First-principles data

- clean Mo(110), surface Mo atom (bonded to 10 Mo, and to C of the adsorbate; 0.1 Å above the adsorbate-free surface's top heavy atom; one of 2 alike) beside intact adsorbed 3-hexyne, coverage 0.89 per nm²: r2SCAN on r2SCAN+rVV10 geometries Bader charge of Mo (ground state) 0.29 e, Bader charge of Mo (with the core hole, counting its charge) -0.17 e